clean Cu(111), C atom (bonded to O and Ru) of intact adsorbed tricarbonyl(1,3-cyclohexadiene)ruthenium, surface concentration Γ = 1.14 nm⁻² / r2SCAN on r2SCAN+rVV10 geometries (remark: at best metastable, as a reacted form is lower) / Bader charge of C (ground state): 0.97 e / Bader charge of C (with the core hole, counting its charge): 0.28 e / adsorbate's gain of Bader electrons with the core hole (which overstates the charge transfer): 0.94
amorphous InGaZnO4 of low density (5.24 g/cm³), Zn atom (bonded to 4 O; 2.98 Å from the defect) at an O vacancy (charge 0; the missing O was bonded to 1 In, 1 Ga and 1 Zn; nearest metals Ga at 1.4 Å, Zn at 1.8 Å, In at 2.2 Å, Zn at 3.0 Å and In at 3.5 Å) / HSE06 on r2SCAN geometries (remark: such values missed their lab check; a learned potential made the glass) / quadrupole coupling C_Q of ⁶⁷Zn: 25.8 MHz
Ru [P63/mmc], adsorbed atomic F on the (0001) surface, unreconstructed, with the B step (close-packed, with a triangular microfacet), on the vicinal (01-19) surface with terraces 10.5 Å wide on average, between A and B steps in turn, one F per 8.1 Å of step, with F in the terrace's middle, in an hcp hollow, bonded to 3 Ru of the terrace / PBEsol (remark: not checked against measurements) / energy relative to its best terrace site: 0.12 eV
coherently strained Ag on W(110) / r2SCAN+rVV10 (remark: this method missed its lab check on wetting) / energy per atom to add monolayer 1 from the unstrained bulk metal (negative if it wets): -0.32 eV / energy per atom to add monolayer 2 from the unstrained bulk metal: -0.05 eV / energy per atom to add monolayer 3 from the unstrained bulk metal: 0.03 eV / change in surface energy from the first monolayer, against the bulk metal: -0.74 J/m² / binding energy per atom of the first monolayer against free atoms (positive if bound): 3.50 eV / energy per atom to bury the first monolayer under the substrate's top layer: 1.94 eV
Ge–H bond oxidation in Ge(GeH3)3-H (germanium cluster model) by aqueous peracetic acid (PAA), oxidation by a one-step mechanism, 1 mol dm⁻³ etchant, 3 explicit water molecules added / ωB97M-V/C-PCM//B3LYP-D4 (remark: this method missed its lab check; the change with temperature is unreliable; B3LYP-D4 and ωB97M-V disagree, so the saddle may be misplaced; probably too high, as this functional overestimates saddles with a long O-O bond; ωB97M-V's barriers for Ge and SiGe are far above those from measured etch rates) / log10 of the Eyring rate per bond in s⁻¹ (80 °C, 1 mol/L of etchant): -8.8
amorphous SiO2 with 4.1 OH per nm², carrying the product of Ru(chd)(CO)3 → Ru(chd)(CO)2* + CO, reaction Ru(chd)(CO)2* + H2 → Ru(chd)(CO)2(H2) (which leaves the surface), cell footprint 1.45 nm² / rev-vdW-DF2//r2SCAN+rVV10 (remark: not checked against measurements; a higher saddle may lie on the way; one patch of a glass that a learned potential made; the precursor's own reaction is doubtful; the slab has a lower form) / activation barrier (from the adsorbed state): 0.20 eV / transition-state energy (relative to the separated reactants): 0.21 eV / largest barrier from a minimum on the path itself: 0.27 eV
amorphous In-Ga-Zn oxide (In:Ga:Zn = 2:1:1), O atom (of a hydroxyl; neighbours Zn at 2.06 Å (which has 5 O), Ga at 2.08 Å (5 O), In at 2.12 Å (6 O); H at 0.997 Å; 1.0 Å from the defect) at interstitial H (charge +1; as a hydroxyl; nearest metals Zn at 2.5 Å, Ga at 2.5 Å, In at 2.6 Å, Ga at 2.7 Å and In at 2.8 Å) / HSE06 ΔSCF on r2SCAN geometries (remark: a learned potential made the glass; without the cell's charged background, about 0.2 eV higher per unit of positive charge) / core-level O 1s binding-energy shift (relative to its element's mean in the defect-free film): 1.59 eV
Ni(MeCp)2 adsorbed on hydroxylated α-Al2O3(0001), with 15.3 bridging OH per nm², non-dissociative adsorption, θ = 0.73 nm⁻² / r2SCAN+rVV10 / shortest nonbonded distance from adsorbate H to surface O: 2.21 Å / largest change in Ni-C bond length on adsorption: 0.015 Å
amorphous In-Ga-Zn oxide (In:Ga:Zn = 1:3:6), Ga atom (neighbours O at 1.82, 1.82, 1.86 and 1.90 Å; nearest metal Zn at 2.93 Å; 6.77 Å from the defect) at an O vacancy holding one H (charge 0; as H on metal; the missing O was bonded to 2 In, 1 Ga and 1 Zn; nearest metals In at 1.9 Å, Zn at 2.0 Å, Ga at 2.6 Å, In at 2.6 Å and Zn at 3.0 Å) / LAK on r2SCAN geometries (remark: a learned potential made the glass; this form is never the stable one in HSE06) / net s spin on the atom (in its PAW sphere): 0.002 electrons / net p spin on the atom (in its PAW sphere): 0.002 electrons / net d spin on the atom (in its PAW sphere): 0.000 electrons
O adatom on β-Si3N4(0001) bearing 6.0 OH and 6.0 NH groups per nm², at an adsorbate coverage of 0.67 per square nanometre / HSE06-D3//r2SCAN+rVV10 (remark: not checked against measurements; the surface is metastable, as it has a lower form; a bond of the surface opens) / adsorption energy (negative if bound): -2.24 eV / adsorption energy (against half a free O2 molecule): 0.48 eV
gas-phase ion-pair dissociation e⁻ + AlF2Br → AlFBr⁺ + F⁻ + e⁻ / ωB97M-V//ωB97X-D3(BJ) (remark: not checked against measurements) / thermochemical threshold energy at 0 K: 11.21 eV
Al_5/GaAs(110) (clean surface), most stable cluster geometry obtained, surface reaction not included / r2SCAN+rVV10 (remark: this method missed its lab check; may include a change of the surface itself; the flat form isn't level) / energy to detach one atom as an isolated adatom: 0.80 eV
reaction of adsorbed H2O with adsorbed O to give 2 adsorbed OH on Rh(111) / r2SCAN+rVV10//rev-vdW-DF2 (remark: the same calculation in rev-vdW-DF2 missed its lab check; a lower minimum lies just before the saddle; the slab's lower magnetic state isn't used) / activation barrier from the separately adsorbed reactants: 0.37 eV
rutile-type iridium dioxide, monocrystalline, zero surface specularity, mean over crystallographic orientations / r2SCAN + spin-orbit coupling + a Boltzmann size-effect model (remark: not checked against measurements; its bulk resistivity comes from a calculation that missed its lab check) / thin-film resistivity at 295 K (5 nm thick): 27.9 μΩ cm / thin-film resistivity at 295 K (10 nm thick): 21.0 μΩ cm / thin-film resistivity at 295 K (20 nm thick): 17.2 μΩ cm / thin-film resistivity at 295 K (50 nm thick): 15.0 μΩ cm
layered hexagonal (held flat) Al0.67Sc0.33N with O on 6.25% of the anion sites and compensating vacancies on 2.08% of the cation sites, stress-free, one quasi-random Al31Sc16N45O3 cell / r2SCAN+rVV10 / volume per cation site: 21.77 Å³ / c/a ratio: 1.249
gaseous OsO2Cl2, name: dichlorodioxoosmium / B2GP-PLYP-D3(BJ)//ωB97X-D3(BJ) (remark: not checked against measurements) / vertical ionization energy: 9.71 eV / adiabatic ionization energy: 9.49 eV / vertical electron affinity: 2.03 eV / adiabatic electron affinity: 2.59 eV / anion vertical detachment energy: 2.65 eV
unsupported 8-cation-layer HfO2 (011) slab cleaved from the monoclinic P21/c phase, after adsorption of 5 H2O per 37 Å² on each of the two surfaces / r2SCAN+rVV10 (remark: not checked against measurements) / effective coordination number in cation layer 1 (counted from the surface, mean of both faces): 6.6 / effective coordination number in cation layer 2 (counted from the surface, mean of both faces): 6.6 / effective coordination number in cation layer 3 (counted from the surface, mean of both faces): 6.7 / effective coordination number in cation layer 4 (counted from the surface, mean of both faces): 6.7
slab model of the tetragonal Hf0.5Zr0.5O2 (101) surface (P42/nmc, free-standing, 5 cation layers), orientation given in the axes of a 3.6 × 3.6 × 5.2 Å cell, Hf planes alternating with Zr planes, 4 H2O per surface, in-plane cell area 45 Å² / r2SCAN+rVV10 (remark: not checked against measurements; it may have no barrier to the lower form; only metastable) / energy relative to the bulk monoclinic (P21/c) phase and free H2O at 0 K: 13.6 meV per cation / energy above the lowest structure found for this film: 19 meV per cation
clean W(110), reaction MoCl5 → MoCl4* + Cl* at a full inhibitor layer of pyridine (bound by pyridine → C5H4N* + ½ H2; 4.7 per nm²), 10 Pa gas pressure, 1.48 nm² cell / transition-state theory on r2SCAN+rVV10 (remark: not checked against measurements; each molecule is taken to wait as the bound ion; from a constrained structure, not a true saddle; the adsorbed precursor is ionized, so this holds only at about one per cell; the inhibitors move aside, over an unknown barrier; the top may be a constrained point on the way into the layer; with estimated vibrations) / Arrhenius activation energy of the reaction from the adsorbed state (400 °C): 0.92 eV / log10 of the prefactor of the reaction from the adsorbed state in s⁻¹ (400 °C): 12.2 / log10 of the rate constant of the reaction from the adsorbed state in s⁻¹ (400 °C): 5.3 / log10 of the forward rate per site in s⁻¹, ignoring the reverse reaction (400 °C): 4.1
a-C:H with 36 at.% H (modeled as C96H54), one triplet O2 molecule, at the bottleneck of one cell, 26-membered C ring, centered 1.43 Å from the nearest atom of the unperturbed glass, shortest contact O–H 1.70 Å / rev-vdW-DF2 on r2SCAN+rVV10 geometries (remark: not checked against measurements; the glass is a bond-switching model; the search can miss sites where the gas takes an electron or reacts; another electronic state may be lower) / barrier to diffusion (highest point of the easiest path through the glass, relative to the lowest site): 2.01 eV
gas-phase reaction SnF4 + H2S → SnF3(SH) + HF / ωB97M-V//PBE0-D3(BJ) (remark: not checked against measurements) / reaction enthalpy at 298 K: -26.6 kJ/mol / Gibbs energy of reaction at 298 K and 1 bar: -32 kJ/mol / Gibbs energy of reaction at 500 K and 1 bar: -34 kJ/mol / Gibbs energy of reaction at 700 K and 1 bar: -37 kJ/mol
gas-phase dissociation Mo(NtBu)F⁻ → MoF + NtBu⁻ / ωB97M-V//ωB97X-D3(BJ) (remark: not checked against measurements) / dissociation energy at 0 K: 5.61 eV
gaseous InMe2(PH3)⁺, singlet, cation of: dimethyl(phosphine)indium / ωB97X-D3(BJ) / zero-point energy: 2.693 eV
Si(100)-2×1 with each dimer capped by one NH2 and one H and all NH2 aligned along one side of the row, etch step (*Si)2(*SiH)Si(NH2) + HF(g) + H2O(g) → (*Si)(*SiH)SiF(NH2) + *SiH + H2O(g) (HF breaking the Si-Si back bond, with H2O as the proton's relay), computational cell spanning 1.18 nm² in the surface plane / r2SCAN+rVV10 (remark: this method missed its lab check on barriers) / activation barrier (from the adsorbed state): 1.96 eV / transition-state energy (relative to the separated reactants): 0.63 eV / reverse barrier (from the adsorbed products): 1.78 eV